Computed values

HSE06 ΔSCF on r2SCAN+rVV10 geometries run on (010) β-Ga₂O₃ hydroxylated to 5.8 bridging and 5.8 terminal OH/nm², C atom (in C4H10GaO3; bonded to 2 H, C and Ga; C-C 1.51 Å, C-Ga 1.98 Å) of the adsorbed product of the step O-GaEt2* + O3 → O-GaEt(CH2CH2-OOOH)* (earlier: GaEt3 binds at O-H and loses Et as C2H6), coverage 0.73 per nm² (remark: its lab check passed, but had no case like this; the product may have lower forms) finished: core-level C 1s binding energy (from the vacuum level of the adsorbate-free surface, calibrated to one measured line) = 289.16 eV
r2SCAN run on initially bare amorphous InGaZnO4, then modified (added HCl: 7.7 per nm²), recoil ejection of GaCl from the surface, kick along the outward normal to the group GaCl as a whole with ligands that it shared with its neighbours, which has 3 Ga-O, 1 Ga-Cl and 1 Cl-Zn bonds to the surface and whose Ga lies 4.11 Å below the highest atom, 1.16 nm² cell at 0 K (remark: not checked against measurements; a learned potential made the glass) finished: frozen-atom removal energy (to take neutral GaCl far away with every atom frozen) = 8.74 eV
binary-encounter-Bethe (BEB) theory on G0W0 levels//ωB97X-D3(BJ) run on gaseous Mo(OH)2, name: dihydroxomolybdenum (remark: not checked against measurements) finished: electron-impact ionization rate coefficient (Maxwellian electrons, kT = 2 eV) = 6.1e-16 m³/s, electron-impact ionization rate coefficient (Maxwellian electrons, kT = 3 eV) = 3.7e-15 m³/s, electron-impact ionization rate coefficient (Maxwellian electrons, kT = 5 eV) = 1.9e-14 m³/s, electron-impact ionization rate coefficient (Maxwellian electrons, kT = 10 eV) = 8.1e-14 m³/s
PBEsol ΔSCF on r2SCAN+rVV10 geometries run on pristine GaAs(110), F atom (bonded to Ga of the surface; F-surface Ga 1.76 Å) of reacted NF3 (split into FN (on As and Ga) and 2 × F (on Ga)), coverage 0.74 per nm² (remark: its lab check passed, but had no case like this; other products may be lower) finished: core-level F 1s binding energy (from the vacuum level of the adsorbate-free surface, calibrated to one measured line) = 688.49 eV
r2SCAN run on tetragonal Pt₂Si(110) slab [I4/mmm], 16.7 Å slab, with a stepped cut in a cell of 5.58 × 5.96 Å, for the Si atom 2.38 Å below the outermost atom finished: Bader charge = 1.60 e, shortest Si-Pt distance = 2.45 Å
ωB97M-V/SMD//B3LYP-D4 run on first transition state in the aqueous oxidation of the Si-H bond of SiH-H on an edge of a ten-atom cage cut from silicon and capped with H, as on a (100) face (a cluster model of silicon) by ClO⁻, 3 further explicit waters, etchant at 1 mol/L, multistep oxidation; at this point: Si-O forms finished: Si-H Wiberg bond order (bond to the leaving group) = 0.93, intrinsic atomic orbital charge on the central Si = 0.39 e, intrinsic atomic orbital charge on the leaving H = -0.13 e, Si-O Wiberg bond order (forming bond) = 0.18
HSE06 run on baddeleyite-type HfO₂, Nb_Hf-Si_Hf associate, charge -1, spin 1, about C1 symmetry, nucleus: Hf with 7 O at 2.05 to 2.27 Å, 3.46 Å from the atom with the most spin (remark: hardly checked against measurements for such a metal; the isotropic part lacks core polarization) finished: isotropic ¹⁷⁷Hf hyperfine coupling a = 5.29 MHz, axial ¹⁷⁷Hf hyperfine coupling b (A∥ = a + 2b) = -0.15 MHz
r2SCAN on HSE06 geometries run on alpha-Al₂O₃ [R-3c], Ga_Al-Y_Al associate, charge -1, spin 1/2, about C1 symmetry, nucleus: O with 3 Al at 1.83 to 1.97 Å and 1 Ga at 1.88 Å, 1.88 Å from the atom with the most spin (remark: this charge is never the stable one) finished: quadrupole coupling eQVzz/h of ¹⁷O = 2.30 MHz, net spin on the atom (in its Voronoi cell) = 0.035 electrons
HSE06 run on Ca-Sn co-doped wurtzite AlN with 25% Ca and 25% Sn on the cation sites, stress-free, one quasi-random Al24Ca12Sn12N48 cell, single domain (remark: the same calculation in r2SCAN+rVV10 missed its lab check) finished: piezoelectric constant d33 = 11.3 pm/V, piezoelectric constant d31 = -4.9 pm/V, piezoelectric constant d15 = -5.1 pm/V, piezoelectric constant d33,f of a clamped film (along c) = 6.93 pm/V
RPBE ΔSCF on r2SCAN+rVV10 geometries run on bare Ru(0001), N atom (bonded to 3 C and Al) of intact adsorbed AlH3(NMe3), coverage 0.99 per nm² (remark: its lab check passed, but had no case like this; the hole is probably overscreened in this small cell) finished: core-level N 1s binding energy (from the Fermi level, calibrated to one measured line) = 402.22 eV
r2SCAN run on GaN (P63mc) with Cl on 2.78% of the N sites (1.2×10²¹ cm⁻³), periodic array of neutral dopants, at the undoped r2SCAN lattice, no spin-orbit coupling (remark: not checked against measurements) finished: dopant scattering potential for electrons (rms matrix element times cell volume, between states 0.61 Å⁻¹ apart and 1.21 eV from the band edge) = 80 eV Å³
r2SCAN run on Ge (Fd-3m) with Ti on 3.12% of the Ge sites (1.4×10²¹ cm⁻³), periodic array of neutral dopants, at the undoped r2SCAN lattice, no spin-orbit coupling, conduction band edge taken at L (remark: not checked against measurements) finished: computed mean energy of the impurity band in the gap (above the valence band edge) = 0.76 eV, computed bottom of the impurity band in the gap (above the valence band edge) = 0.56 eV, computed top of the impurity band in the gap (above the valence band edge) = 0.82 eV, filling of the impurity band in the gap = 0.0 %, share on Ti of the impurity band in the gap = 72 %, share on Ti's neighbors of the impurity band in the gap = 5 %